[DFT-r2SCAN] LaScNi₄In₂ (P-6m2): density of electronic states g(E) within roughly 0.2 eV on either side of the Fermi level = 0.649 states/eV per atom
[DFT-r2SCAN] V4NbC4 (I4/m): average volume per atom = 10.3 Å³ per atom
[DFT-PBEsol] CaMgPd2O6 (Amm2) (remark: doubtful): harmonic mean of the directional hole effective masses = 2.321 m_e
[DFT-r2SCAN] Sn₈SSe₃Te₄ (R-3m), using the Pb₈SSe₃Te₄ cell parameters: average nearest-neighbor distance ⟨dNN⟩ = 3.116 angstrom, average of the 6 shortest interatomic distances from the Sn site = 3.166 angstrom
[MACE-MPA-0 (machine-learned potential)] InAgSn₈ (C222) (remark: without LO-TO splitting): highest phonon wavenumber at q = 0 (without LO–TO splitting) = 125 cm^-1
[r2SCAN+D3(BJ)] SrO (P6₃/mmc): static dielectric constant ε0 = 13.0; vs measured: SrO (NaCl type, Fm-3m): static permittivity = 13.2
[PET-OMAD-S (machine-learned potential)] Ba₂CdC₃N₆ (C2/m): average volume per atom = 17.2 Å³ per atom
[DFT-PBEsol] KLaSSe (R3m): formation enthalpy = -1.86 eV per atom
[DFT-r2SCAN] Mn2CoSn (F-43m), -1% biaxial strain in the (111) plane: lowest optical-branch frequency at the BZ center (negative for an imaginary mode) = 138.4 cm^-1
[DFT-HSE06] ZrIr₂SSe₅ (Cm), P = 3 GPa (remark: doubtful: the average over energy may be far from the value at the Fermi level itself, and can even change the other way): density of electronic states g(E) within roughly 0.2 eV on either side of the Fermi level = 0.387 states/eV per atom
[GW (G0W0@r2SCAN)] AgLi2LaP2 (P-3m1), +3% uniaxial strain along [0001]: calculated bandgap = 0.60 eV
[DFT-HSE06] SnPbGe₄ (Imm2), applied [010]–[100] shear of +6.75%: lowest optical-branch frequency at the BZ center (negative for an imaginary mode) = 35.21 cm^-1
[DFT-PBEsol] Mg₂Hg₂Zn₃Te₇ (R3m): stiffness matrix element C13 = 28.03 GPa, stiffness matrix element C33 = 73.63 GPa, stiffness matrix element C44 = 13.31 GPa, Poisson's ratio (Voigt–Reuss–Hill average) = 0.335, longitudinal wave velocity of the polycrystalline aggregate = 3.306 km s⁻¹, speed of sound (shear waves, polycrystal) = 1.646 km s⁻¹
[LDA (VWN)] Sc₄Au₃In (R-3m): calculated bandgap = 0.00 eV
[PET-MAD-S 1.6 (machine-learned potential)] Hf2GaAl3 (R-3m): average volume per atom = 16.8 Å³ per atom
[DFT-PBEsol] CsIrO₂ (R-3m): stiffness matrix element C33 = 185.4 GPa, stiffness matrix element C44 = 48.91 GPa, Poisson's ratio (Voigt–Reuss–Hill average) = 0.246, longitudinal wave velocity of the polycrystalline aggregate = 4.827 km s⁻¹, speed of sound (shear waves, polycrystal) = 2.802 km s⁻¹, elastic Debye temperature θD = 378.9 K